First-principles data

* amorphous As29Ga18S53: r2SCAN+rVV10 (remark: a learned potential made the glass; this method failed its lab check; its conductivities tend to be low) AF thermal conductivity at room temperature 0.226 W/(m K), thermal diffusivity a (T = 300 K) 0.148 mm²/s
* amorphous In41Sn23Zn22W14 oxide: r2SCAN+rVV10 (remark: a learned potential made the glass; this method failed its lab check; its conductivities tend to be low) AF thermal conductivity at room temperature 0.715 W/(m K), thermal diffusivity a (T = 300 K) 0.290 mm²/s
* amorphous C-Si-H-N (29 at.% Si, 26 at.% H and 9 at.% N, balance C, density 1.934 g/cm³): r2SCAN+rVV10 (remark: a learned potential made the glass; this method failed its lab check; its conductivities tend to be low) AF thermal conductivity at room temperature 0.682 W/(m K), thermal diffusivity a (T = 300 K) 0.410 mm²/s
* amorphous Si-H (48 at.% H, balance Si, density 2.115 g/cm³): r2SCAN+rVV10 (remark: a learned potential made the glass; this method failed its lab check; its conductivities tend to be low) AF thermal conductivity at room temperature 0.583 W/(m K), thermal diffusivity a (T = 300 K) 0.293 mm²/s
* amorphous AlSiOxNy (Al:Si = 65:35, O:N = 80:20): r2SCAN+rVV10 (remark: a learned potential made the glass; this method failed its lab check; its conductivities tend to be low) AF thermal conductivity at room temperature 1.31 W/(m K), thermal diffusivity a (T = 300 K) 0.576 mm²/s
* amorphous Si0.64Mg0.29Al0.07O1.675: r2SCAN+rVV10 (remark: a learned potential made the glass; this method failed its lab check; its conductivities tend to be low) AF thermal conductivity at room temperature 0.999 W/(m K), thermal diffusivity a (T = 300 K) 0.497 mm²/s
* amorphous Ge50Sb5Se27Te18: r2SCAN+rVV10 (remark: a learned potential made the glass; this method failed its lab check; its conductivities tend to be low) AF thermal conductivity at room temperature 0.184 W/(m K), thermal diffusivity a (T = 300 K) 0.130 mm²/s
* amorphous Si0.15As0.06Se0.79: r2SCAN+rVV10 (remark: a learned potential made the glass; this method failed its lab check; its conductivities tend to be low) AF thermal conductivity at room temperature 0.125 W/(m K), thermal diffusivity a (T = 300 K) 0.101 mm²/s
* amorphous Zr67Sc21Hf12 oxynitride with 49% N: r2SCAN+rVV10 (remark: a learned potential made the glass; this method failed its lab check; its conductivities tend to be low) AF thermal conductivity at room temperature 0.958 W/(m K), thermal diffusivity a (T = 300 K) 0.401 mm²/s
* amorphous Ta0.36Zr0.28Y0.2Sc0.16O2: r2SCAN+rVV10 (remark: a learned potential made the glass; this method failed its lab check; its conductivities tend to be low) AF thermal conductivity at room temperature 0.879 W/(m K), thermal diffusivity a (T = 300 K) 0.361 mm²/s
* amorphous Al$_2$O$_3$-BaO (molar ratio 65.3:34.7): r2SCAN+rVV10 (remark: a learned potential made the glass; this method failed its lab check; its conductivities tend to be low) AF thermal conductivity at room temperature 0.872 W/(m K), thermal diffusivity a (T = 300 K) 0.426 mm²/s
* amorphous HfAlOxNy (Hf:Al = 83:17, O:N = 95:5): r2SCAN+rVV10 (remark: a learned potential made the glass; this method failed its lab check; its conductivities tend to be low) AF thermal conductivity at room temperature 0.847 W/(m K), thermal diffusivity a (T = 300 K) 0.331 mm²/s
* amorphous Si0.54Mg0.29La0.11K0.06O1.565: r2SCAN+rVV10 (remark: a learned potential made the glass; this method failed its lab check; its conductivities tend to be low) AF thermal conductivity at room temperature 0.790 W/(m K), thermal diffusivity a (T = 300 K) 0.391 mm²/s
* amorphous Si–C–N (74 at.% Si, 20 at.% C and 6 at.% N, density 2.515 g/cm³): r2SCAN+rVV10 (remark: a learned potential made the glass; this method failed its lab check; its conductivities tend to be low) AF thermal conductivity at room temperature 0.776 W/(m K), thermal diffusivity a (T = 300 K) 0.420 mm²/s
* amorphous Zr0.91Hf0.09Ox: r2SCAN+rVV10 (remark: a learned potential made the glass; this method failed its lab check; its conductivities tend to be low) AF thermal conductivity at room temperature 1.06 W/(m K), thermal diffusivity a (T = 300 K) 0.410 mm²/s
* an amorphous solid of 12.5% H, 87.5% Si by atoms, at 2.4 g/cm³: r2SCAN+rVV10 (remark: a learned potential made the glass; this method failed its lab check; its conductivities tend to be low) AF thermal conductivity at room temperature 0.708 W/(m K), thermal diffusivity a (T = 300 K) 0.392 mm²/s
* amorphous B-Si-H-C (25 at.% Si, 9 at.% H and 8 at.% C, balance B, density 1.872 g/cm³): r2SCAN+rVV10 (remark: a learned potential made the glass; this method failed its lab check; its conductivities tend to be low) AF thermal conductivity at room temperature 0.667 W/(m K), thermal diffusivity a (T = 300 K) 0.363 mm²/s
* amorphous Al0.74Hf0.16Lu0.1O1.58: r2SCAN+rVV10 (remark: a learned potential made the glass; this method failed its lab check; its conductivities tend to be low) AF thermal conductivity at room temperature 1.03 W/(m K), thermal diffusivity a (T = 300 K) 0.420 mm²/s
* amorphous C66B34 at 2.006 g/cm³: r2SCAN+rVV10 (remark: a learned potential made the glass; this method failed its lab check; its conductivities tend to be low) AF thermal conductivity at room temperature 1.64 W/(m K), thermal diffusivity a (T = 300 K) 0.882 mm²/s
* amorphous Ge0.27As0.23Se0.31S0.19: r2SCAN+rVV10 (remark: a learned potential made the glass; this method failed its lab check; its conductivities tend to be low) AF thermal conductivity at room temperature 0.166 W/(m K), thermal diffusivity a (T = 300 K) 0.120 mm²/s
* amorphous Si0.64C0.29O0.07 (density 2.610 g/cm³): r2SCAN+rVV10 (remark: a learned potential made the glass; this method failed its lab check; its conductivities tend to be low) AF thermal conductivity at room temperature 0.886 W/(m K), thermal diffusivity a (T = 300 K) 0.457 mm²/s
* amorphous Si-N-H (10 at.% N and 7 at.% H, balance Si, density 2.191 g/cm³): r2SCAN+rVV10 (remark: a learned potential made the glass; this method failed its lab check; its conductivities tend to be low) AF thermal conductivity at room temperature 0.676 W/(m K), thermal diffusivity a (T = 300 K) 0.407 mm²/s
* amorphous Ta0.89Sc0.11O2.39: r2SCAN+rVV10 (remark: a learned potential made the glass; this method failed its lab check; its conductivities tend to be low) AF thermal conductivity at room temperature 0.671 W/(m K), thermal diffusivity a (T = 300 K) 0.302 mm²/s
* amorphous Ge0.33Se0.3S0.37: r2SCAN+rVV10 (remark: a learned potential made the glass; this method failed its lab check; its conductivities tend to be low) AF thermal conductivity at room temperature 0.175 W/(m K), thermal diffusivity a (T = 300 K) 0.136 mm²/s
* amorphous Zr0.87Hf0.13Ox: r2SCAN+rVV10 (remark: a learned potential made the glass; this method failed its lab check; its conductivities tend to be low) AF thermal conductivity at room temperature 1.05 W/(m K), thermal diffusivity a (T = 300 K) 0.409 mm²/s
* amorphous Si-H-N (37 at.% H and 8 at.% N, balance Si, density 2.264 g/cm³): r2SCAN+rVV10 (remark: a learned potential made the glass; this method failed its lab check; its conductivities tend to be low) AF thermal conductivity at room temperature 0.599 W/(m K), thermal diffusivity a (T = 300 K) 0.309 mm²/s
* amorphous Sn0.71Mg0.22Ga0.07O1.745: r2SCAN+rVV10 (remark: a learned potential made the glass; this method failed its lab check; its conductivities tend to be low) AF thermal conductivity at room temperature 0.854 W/(m K), thermal diffusivity a (T = 300 K) 0.338 mm²/s
* amorphous Si0.71Li0.29O1.565: r2SCAN+rVV10 (remark: a learned potential made the glass; this method failed its lab check; its conductivities tend to be low) AF thermal conductivity at room temperature 1.00 W/(m K), thermal diffusivity a (T = 300 K) 0.500 mm²/s
* amorphous Al0.68Hf0.32O1.66: r2SCAN+rVV10 (remark: a learned potential made the glass; this method failed its lab check; its conductivities tend to be low) AF thermal conductivity at room temperature 1.01 W/(m K), thermal diffusivity a (T = 300 K) 0.402 mm²/s
* amorphous B-N-H (32 at.% N and 31 at.% H, balance B, density 2.405 g/cm³): r2SCAN+rVV10 (remark: a learned potential made the glass; the glass is under strong stress; this method failed its lab check; its conductivities tend to be low) AF thermal conductivity at room temperature 1.51 W/(m K), thermal diffusivity a (T = 300 K) 0.659 mm²/s
* amorphous SiLaOxNy (Si:La = 76:24, O:N = 82:18): r2SCAN+rVV10 (remark: a learned potential made the glass; this method failed its lab check; its conductivities tend to be low) AF thermal conductivity at room temperature 0.734 W/(m K), thermal diffusivity a (T = 300 K) 0.392 mm²/s
* amorphous As0.23Sb0.34Se0.43: r2SCAN+rVV10 (remark: a learned potential made the glass; this method failed its lab check; its conductivities tend to be low) AF thermal conductivity at room temperature 0.165 W/(m K), thermal diffusivity a (T = 300 K) 0.122 mm²/s